First-principles data

the reaction Si(CH3)2* → SiCH3* + CH3* on Mo(110) by harmonic transition-state theory on optB88-vdW//rev-vdW-DF2 (remark: the same calculation in rev-vdW-DF2 missed its lab check on barriers) => log10 of the forward rate coefficient in s⁻¹ at 200 °C 10.2, log10 of the forward rate coefficient in s⁻¹ at 300 °C 10.6, log10 of the forward rate coefficient in s⁻¹ at 400 °C 10.9, log10(k_rev/s⁻¹) at 300 °C, per site at unit coverages 3.0